DFT results

## BaTaS3 (P63/mmc, hexagonal), (10-10) slab, 12.0 Å film
PBEsol results
remark: doubtful: it includes the strain energy of another functional's geometry
E_surf: 0.3 J/m²

## chalcopyrite AgGaS2 (I-42d), (110) surface, 6.0 Å film
PBEsol results
E_surf: 0.4 J/m²

## tetragonal WSi2 (I4/mmm), (100) surface, 8.1 Å film
PBE results
E_surf: 2.7 J/m²

## corundum-type Rh2O3, (0001) slab, 9.2 Å film
PBEsol results
E_surf: 1.5 J/m²

## GaAl2Sb3 (Imm2, orthorhombic), (010) slab, 13.2 Å film
PBE results
E_surf: 0.6 J/m²

## Y2Cl3 (C2/m), (010) surface, 5.8 Å film
PET-MAD-S 1.6 (machine-learned potential) results
E_surf: 0.7 J/m²

## Fe2PtNi (Pmmm, orthorhombic), (110) slab, 4.2 Å film
WC results
remark: doubtful: it includes the strain energy of another functional's geometry
E_surf: 2.2 J/m²

## Cu2Al3 (P-3m1, trigonal), (0001) slab, 10.1 Å film
PBE results
E_surf: 1.2 J/m²

## BaNCSCl (P21/m, monoclinic), (010) slab, 7.0 Å film
PET-OMAD-S (machine-learned potential) results
E_surf: 0.3 J/m²

## Pd3Fe (Pmmn, orthorhombic), (100) slab, 4.4 Å film
PET-OMat-S (machine-learned potential) results
E_surf: 1.4 J/m²

## ordered Si1.5Ge0.5C (I-4m2, tetragonal), (100) slab, 4.9 Å film
PBE results
E_surf: 1.3 J/m²

## chalcopyrite-type CuPN2, (110) slab, 6.2 Å film
PBE+D4 results
remark: doubtful: it includes the strain energy of another functional's geometry
E_surf: 1.9 J/m²

## TiMoN (I41md, tetragonal), (110) slab, 4.4 Å film
optB88-vdW results
E_surf: 2.9 J/m²

## Fe2Co (Fmmm, orthorhombic), (100) slab, 4.2 Å film
SevenNet-0 (machine-learned potential) results
E_surf: 2.3 J/m²

## In2AlAs2Sb (Imm2), (100) surface, 8.7 Å film
SevenNet-l3i5 (machine-learned potential) results
E_surf: 0.4 J/m²

## Ga2AlP3 (P3m1, trigonal), (11-20) slab, 7.7 Å film
PBEsol results
E_surf: 0.9 J/m²

## cubic GaP, (110) slab, 7.7 Å film
revPBE results
remark: doubtful: it includes the strain energy of another functional's geometry
E_surf: 0.6 J/m²
experiment: surface energy = 1.9 J/m² (zinc-blende, (110) face)

## MoGeSi (I4mm), (110) surface, 11.5 Å film
PET-OMat-S (machine-learned potential) results
E_surf: 1.7 J/m²

## ordered Zn0.5Cd0.5O (P4/mmm, tetragonal), (110) slab, 4.5 Å film
r2SCAN+D4 results
E_surf: 0.8 J/m²

## cubic Ag2O (Pn-3m), (111) surface, 8.1 Å film
PBEsol results
E_surf: 0.6 J/m²

## hexagonal Pd2Si, (10-10) slab, 16.8 Å film
PBEsol results
E_surf: 1.7 J/m²

## SnO2 (P42/nmc, tetragonal), (100) slab, 10.8 Å film
rigid-ion Morse (force field) results
E_surf: 1.8 J/m²

## ordered AgIn0.5Ga0.5Se2 (I-4, tetragonal), (100) slab, 12.0 Å film
r2SCAN results
E_surf: 0.6 J/m²

## marcasite LiO2 (Pnnm), (001) surface, 5.3 Å film
PBE results
E_surf: 0.2 J/m²